Formula & Space group & Case & Functional & Remark & Result \\
\hline
Si(100)-(2×1), with one NH2 and one H on each dimer, and every NH2 on the same side of the row & - & band of the antisymmetric N-H stretch of NH2 bonded to Hf and Si (one mode per cell) at the reacting site after the step N-H* + Hf(NEtMe)4 → N-Hf(NEtMe)3* + HNEtMe, 1.2 nm² cell & rev-vdW-DF2 & the product may have lower forms & harmonic wavenumber 3350 cm-1 \\
V_Si near the interface of Hf$_{0.5}$Zr$_{0.5}$O$_2$ over SiO$_2$ on Si(001) & - & at a depth of 1.7 Å in the Si from interface 1, between its upper (001) surface and SiO$_2$, site bound to 4 Si & HISS & one site in one model; a nearby site is lower; a lower state of another sort isn't counted; includes a wider rearrangement of the stack; not converged with the cell's size; the same calculation in HSE06 missed its lab check & effective correlation energy U (charge -1) 0.00 eV \\
amorphous In-Ga-Zn-O (In:Ga:Zn = 3:2:1) & - & 11 non-hydroxyl O atoms (those within 4 Å of the defect) at interstitial H (charge +1; as a hydroxyl; nearest metals Ga at 2.4 Å, Zn at 2.4 Å, Zn at 2.6 Å, In at 2.6 Å and In at 2.7 Å) & r2SCAN & not checked against measurements; a learned potential made the glass; without the cell's charged background, about 0.2 eV higher per unit of positive charge & mean initial-state O 1s binding-energy shift (relative to the same atoms without the defect) 0.08 eV \\
cubic Ga$_7$AlAs$_8$ & F$\bar{4}$3m & substitutional Co on the Ga site, ordered-alloy cell, site 4a, As coordination number 4, mean interatomic distance to these As atoms 2.46 Å & DD-RSH-CAM & this charge state isn't settled & distance from the Co atom to its nearest neighbour, As (charge -1) 2.46 Å; displacement of the Co atom from the lattice site (charge -1) 0.03 Å \\
zinc blende AlAs & F$\bar{4}$3m & substitutional Ni on the Al site, most stable geometry for each charge state & DD-r²SCAN & not checked against measurements & transition level above valence band (0/-1) 0.65 eV; pressure coefficient of the transition level's height above the valence band (0/-1) 18 meV/GPa; pressure coefficient of the transition level's depth below the conduction band (0/-1) -37 meV/GPa \\
periclase (MgO) & - & substitutional Co on the Mg site, total spin moment of 2 μB in the +1 charge state and 3 μB in the 0 charge state, with a metastable structure in the +1 charge state & r2SCAN & a lower electronic state was found; such energies were too low in their lab check & vertical emission energy if radiative (electron capture at charge +1) 3.21 eV; vertical photoionization energy (hole release from charge +1) 2.48 eV \\
cubic ZrC & Fm$\bar{3}$m & under uniaxial tension along [110], all other stress components relaxed & RPBE & not checked against measurements; in r2SCAN an instability sets in before the peak & engineering tensile strain at the peak stress 30 % \\
amorphous In-Zn oxide (In:Zn = 1:5) & - & O atom (bonded to 4 Zn; 3.11 Å from the defect) at an O vacancy with one H 2.6 Å away (charge +1; as H on metal; the missing O was bonded to 1 In and 3 Zn; the metals nearest to the vacant site are Zn at 2.4 Å, Zn at 2.6 Å, Zn at 2.7 Å, In at 2.9 Å and Zn at 3.1 Å) & HSE06 on r²SCAN geometries & such values missed their lab check; a learned potential made the glass; includes a lasting rearrangement of the glass & quadrupole coupling C_Q of ¹⁷O -2.57 MHz \\
amorphous SiO$_2$ with a surface OH density of 4.1 nm⁻² & - & band of the Hf-Cl stretch of Cl bonded to Hf (mixed with the torsion of OH bonded to Si; 2 modes per cell) at the reacting site after the step O-H* + HfCl4 → O-HfCl3* + HCl, slab model with a cell area of 1.5 nm² & rev-vdW-DF2 & one small patch, and a learned potential made the glass; the product may have lower forms & mean length of the stretching bonds 2.315 Å \\
V_O near the a-La$_2$O$_3$/a-HfO$_2$ interface & - & 2.3 Å into the amorphous HfO2 from interface 1, total charge +1, reaction: H in the O vacancy → the vacancy + H on a nearby anion & r2SCAN & one path at one site in one model; not checked against measurements & forward barrier 3.53 eV; reverse barrier 0.18 eV; reaction energy (final less initial state) 3.36 eV \\
bare TiN(100) surface & - & O atom (bonded to S, and to Ti of the surface) of intact adsorbed SOCl2, θ = 0.86 nm⁻² & PBEsol ΔSCF on r²SCAN+rVV10 geometries & its lab check passed, but had no case like this; partly dissociated, with a bond stretched by over 18%; at best metastable, as a reacted form is lower & core-level O 1s binding energy (from the Fermi level, calibrated to one measured line) 531.27 eV \\
H-terminated Ge(110) with one H per top-layer Ge atom & - & etch step Cl2(g) → Cl (on a further Ge) + Cl (on the site's own Ge and its neighbour Ge), with the surface's Ge-Ge and Ge-Ge parted (the first reaction of Cl2 near the Ge-Ge back bond of (*Ge)(*GeH)2GeCl), in-plane supercell area: 1.36 nm2 & RPBE//r²SCAN+rVV10 & r2SCAN+rVV10 missed its lab check on barriers; another bond may react more easily & activation barrier (from the adsorbed state) 0.61 eV; transition-state energy (relative to the separated reactants) 0.71 eV; reverse barrier 0.88 eV; overall barrier (largest rise from any state to a later one) 0.71 eV \\